Simulation summary

r²SCAN+rVV10 with HSE06 band edges predicts that LiPb(10-11)/gadolinium tantalate (11-1) (remark: this method failed a lab check: a barrier's change between two metals on one substrate; 4f levels left out) has an electron Schottky barrier of 0.595 eV and a hole Schottky barrier of 5.01 eV. r²SCAN+rVV10 with HSE06 band edges predicts that nickel(111)/tin niobate (001) (remark: this method failed a lab check: a barrier's change between two metals on one substrate) has an electron Schottky barrier of 0.610 eV and a hole Schottky barrier of 1.87 eV. r²SCAN+rVV10 with HSE06 band edges predicts that Nb4AlC3(0001)/hexagonal cadmium sulfide (0001)A (remark: this method failed a lab check: a barrier's change between two metals on one substrate) has an electron Schottky barrier of 0.369 eV and a hole Schottky barrier of 1.82 eV. r²SCAN+rVV10 with HSE06 band edges gives copper(111)/magnesium fluoride (110) (remark: this method failed a lab check: a barrier's change between two metals on one substrate) an electron Schottky barrier of 2.95 eV and a hole Schottky barrier of 6.68 eV. r²SCAN+rVV10 with HSE06 band edges gives iridium(111) on a sodium chloride (001) substrate an electron Schottky barrier of 3.56 eV. r²SCAN with hybrid band edges gives a film of Al0.7Sc0.3O1.5 on gallium nitride (remark: a learned potential made the glass; this method failed a lab check: barrier for electrons) a conduction band offset (CBO, barrier for electrons) of 2.31 eV. r²SCAN+rVV10 with HSE06 band edges gives scandium trialuminide (111) on a corundum-structured alumina(01−12) substrate an electron Schottky barrier of 3.38 eV. r²SCAN+rVV10 with HSE06 band edges gives dimolybdenum carbide (010)/aluminum fluoride (01-12) (remark: this method failed a lab check: a barrier's change between two metals on one substrate) an electron Schottky barrier of 3.36 eV and a hole Schottky barrier of 7.38 eV. r²SCAN+rVV10 with HSE06 band edges predicts that zirconium(0001)/zinc aluminum telluride (100) (remark: this method failed a lab check: a barrier's change between two metals on one substrate) has an electron Schottky barrier of 1.46 eV and a hole Schottky barrier of 0.738 eV. r²SCAN+rVV10 with HSE06 band edges predicts that P6/mmm NbAu2(10-10) on Cmcm Ta3N5(001) (remark: this method failed a lab check: a barrier's change between two metals on one substrate) has an electron Schottky barrier of 0.173 eV and a hole Schottky barrier of 2.06 eV. r²SCAN+rVV10 with HSE06 band edges gives silver(111)/strontium carbonate (001), coincidence cell 2 (remark: this method failed a lab check: a barrier's change between two metals on one substrate) an electron Schottky barrier of 3.70 eV and a hole Schottky barrier of 2.70 eV. r²SCAN+rVV10 with HSE06 band edges predicts that zinc(0001)/lanthanum disilicate (001) (remark: this method failed a lab check: a barrier's change between two metals on one substrate) has an electron Schottky barrier of 2.53 eV and a hole Schottky barrier of 4.42 eV. r²SCAN+rVV10 with HSE06 band edges predicts that Fm-3m ScAs(100) on I4/mmm BaO2(001), fit 2 (remark: this method failed a lab check: a barrier's change between two metals on one substrate) has an electron Schottky barrier of 2.84 eV and a hole Schottky barrier of 1.02 eV. r²SCAN+rVV10 with HSE06 band edges predicts that silver(110)/zinc telluride (110), coincidence cell 2 (remark: this method failed a lab check: a barrier's change between two metals on one substrate) has an electron Schottky barrier of 1.18 eV and a hole Schottky barrier of 0.852 eV. r²SCAN+rVV10 with HSE06 band edges predicts that 1L tungsten diselenide on a zirconium carbide (100) electrode (remark: this method failed a lab check: a barrier's change between two contacts, against spectra) has an electron Schottky barrier of 0.568 eV and a hole Schottky barrier of 1.18 eV. r²SCAN+rVV10 with HSE06 band edges gives Fm-3m Ag(111) on P-3m1 BaMg2P2(0001) (remark: this method failed a lab check: a barrier's change between two metals on one substrate) an electron Schottky barrier of 0.503 eV and a hole Schottky barrier of 1.25 eV.